According to PBEsol, AsGa3InN3 [P3m1] has a volume of 14.9 Å³ per atom.